Calculated properties

Measurements on undoped LiNbO3 (R3c) find an optical gap of 3.78 eV. Within DD-RSH-CAM, vanadium on the niobium site in ilmenite LiNbO3 (1 out of 8) is found to have a calculated largest eigenvalue gap in the neighborhood of the Fermi level of 6.348 eV and a calculated occupied-unoccupied gap of 6.348 eV. A neutral tin-on-magnesium antisite defect (site 1 of 2) in monoclinic Mg2SnZnO4 (Pm, #6) (supercell of 32 atoms) was studied in DFT-HSE06, where its calculated largest eigenvalue gap in the neighborhood of the Fermi level equals 1.645 eV and its calculated occupied-unoccupied gap equals 1.645 eV. Measurements on undoped InGaO3 (β-Ga2O3 type, C2/m) find a band gap of 3.3 eV (approximate). Within B3LYP, aluminum on the gallium site in hexagonal InGaO3 (P63/mmc, #194) (Al doping level: 7.14%) is found to have a calculated largest eigenvalue gap in the neighborhood of the Fermi level of 3.433 eV and a calculated occupied-unoccupied gap of 3.433 eV. A neutral O vacancy (next to 1 Ge and 2 Hf) in HfGeO4 (Cmmm) (24-atom cell) was studied in HSE06@PBE, where its calculated largest eigenvalue gap in the neighborhood of the Fermi level equals 3.036 eV and its calculated occupied-unoccupied gap equals 3.036 eV. Measurements on undoped GaN (wurtzite, P63mc) find a band gap of 3.44 eV (300 K). Within DFT-PBEsol, tungsten on the gallium site in rocksalt GaN (1 out of 16) (remark: doubtful: the moment doesn't fit the electron count, so bands are partly filled on this k-mesh) is found to have a calculated largest eigenvalue gap in the neighborhood of the Fermi level of 0.479 eV and a calculated occupied-unoccupied gap of 0.000 eV. orthorhombic WMoSeTe3 (Pmm2, #25) was studied in revTPSS, where its calculated largest eigenvalue gap in the neighborhood of the Fermi level equals 0.759 eV and its calculated occupied-unoccupied gap equals 0.759 eV. Within DFT-HSE06, a neutral magnesium-on-zinc antisite defect (site 1 of 4) in rhombohedral Mg2CdZn4O7 (R3m, #160) (supercell of 42 atoms) is found to have a calculated largest eigenvalue gap in the neighborhood of the Fermi level of 2.320 eV and a calculated occupied-unoccupied gap of 2.320 eV. Within DFT-HSE06, Se substituting for As in Li3YAs2 (C2/m) (1 in 8) is found to have a calculated largest eigenvalue gap in the neighborhood of the Fermi level of 0.696 eV and a calculated occupied-unoccupied gap of 0.000 eV. Within DFT-HSE06, Mg3Cd4S6Se (Cm) is found to have a calculated largest eigenvalue gap in the neighborhood of the Fermi level of 2.570 eV and a calculated occupied-unoccupied gap of 2.570 eV. A neutral Zr vacancy in ZrI4 (C2/c) (40-atom cell) was studied in HISS, where its calculated largest eigenvalue gap in the neighborhood of the Fermi level equals 1.929 eV and its calculated occupied-unoccupied gap equals 1.929 eV. ZrSn3S4Se4 (C2/m) was studied in GW (G0W0@r2SCAN), where its calculated largest eigenvalue gap in the neighborhood of the Fermi level equals 0.859 eV and its calculated occupied-unoccupied gap equals 0.859 eV. monoclinic Mg4Zn4S7Se (Pm, #6) was studied in CAM-B3LYP, where its calculated largest eigenvalue gap in the neighborhood of the Fermi level equals 5.961 eV and its calculated occupied-unoccupied gap equals 5.961 eV.